* Ti2N in No. 136, Pt impurity, element-rich limits at μi = μi(pure element) or where a vacancy formation energy reaches zero, other compounds neglected: DFT (r2SCAN) (remark: this method missed its lab check) equilibrium activation energy for diffusion by the Ti vacancy mechanism, relative to its most stable site (Ti-rich limit) 6.06 eV, Q (V_Ti mechanism, equilibrium, N-rich, from the most stable site) 3.27 eV
* TiN in No. 225, Cu impurity, element-rich limits at μi = μi(pure element) or where a vacancy formation energy reaches zero, other compounds neglected: optB86b-vdW on r²SCAN geometries (remark: the same calculation in r2SCAN missed its lab check) equilibrium activation energy for diffusion by the Ti vacancy mechanism, relative to its most stable site (Ti-rich limit) 6.04 eV, Q (V_N mechanism, equilibrium, Ti-rich, from the most stable site) 2.84 eV, Q (V_Ti mechanism, equilibrium, N-rich, from the most stable site) 2.96 eV, equilibrium activation energy for diffusion by the N vacancy mechanism, relative to its most stable site (N-rich limit) 9.82 eV
* Ti5Si3 in No. 193, Pt impurity, element-rich limits at μi = μi(pure element) or where a vacancy formation energy reaches zero, other compounds neglected: RPBE on r²SCAN geometries (remark: the same calculation in r2SCAN missed its lab check; a lower electronic state may exist; this route is in doubt) equilibrium activation energy for diffusion by the Ti vacancy mechanism, relative to its most stable site (Ti-rich limit) 6.78 eV, Q (V_Ti mechanism, equilibrium, Si-rich, from the most stable site) 3.65 eV